1. Na₂O₄SnZn [P1, triclinic]: PBEsol me* 0.29 m₀
2. double perovskite AgCs₂F₆In [Fm-3m, cubic], uniaxial strain ε = -1.5% along [001]: PBE me* 0.44 m₀
3. ordered Ca₀.₅Sr₀.₅HfO₃ [P4/mmm, tetragonal]: revTPSS me* 0.48 m₀
4. SnSi4C5 [R3m]: r2SCAN me* 0.39 m₀
5. PbMg5S3Se3 [Cm]: MS2 me* 0.96 m₀
6. ordered Hf₀.₄Zr₀.₆O₂ [C2/m, monoclinic], +1.5% [001]/[010] shear strain: r2SCAN me* 0.94 m₀
7. ordered ZnSi₀.₅Ge₀.₅As₂ [Pc, monoclinic]: LDA me* 0.25 m₀
8. BaO₆PbSn₂ [P4/mmm, tetragonal]: PBEsol me* 0.22 m₀
9. InNaO₂ [R-3m, rhombohedral], uniaxial strain ε = +2% along [11-20]: LAK me* 0.30 m₀
10. ordered MoSe₀.₇₅S₁.₂₅ [Cm, monoclinic]: r2SCAN+D3(BJ) (remark: doubtful) me* 0.67 m₀
11. ordered W₀.₇₅Mo₀.₂₅Te₂ [P-6m2, hexagonal], uniaxial strain ε = +2.4% along [11-20]: PBEsol (remark: doubtful) me* 0.49 m₀
12. Y3AlO6 [R3]: PBE me* 0.52 m₀
13. ordered Mg₀.₁₂₅Cd₀.₁₂₅Zn₀.₇₅O [Cm, monoclinic], +0.5% biaxial strain parallel to (001): PBEsol me* 0.15 m₀
14. ordered Al₀.₄Sc₀.₄In₀.₂N [C2/m, monoclinic]: LDA me* 0.53 m₀
15. Cs₂O [R-3m, rhombohedral]: PBE me* 0.38 m₀
16. ZnCdTe2 [P3m1]: optB88-vdW me* 0.06 m₀
17. O₅Ta₂ [Cm, monoclinic], uniaxial strain ε = -1.6% along [001]: PBE me* 2.34 m₀
18. Pb3ZrTi2O9 [Pmm2], +2% biaxial strain in the (001) plane, other dimensions held: r2SCAN (remark: doubtful) me* 1.31 m₀
19. HgMg3S3Se [P3m1]: GLLB-SC me* 0.25 m₀
20. Li2HgSiTe4 [I-42m]: PBEsol (remark: doubtful) me* 0.12 m₀
21. ClCuLuN [P3m1, trigonal]: PBEsol me* 0.45 m₀
22. CsI₃Pb [Pm-3m, cubic], under 2 GPa pressure: PBE+D3(BJ) me* 0.12 m₀
23. BiNbO₆Sr₂ [Pmm2, orthorhombic]: PBEsol me* 1.85 m₀
24. NbO₅V [Cm, monoclinic], -1.5% biaxial strain parallel to (001): rev-vdW-DF2 me* 1.48 m₀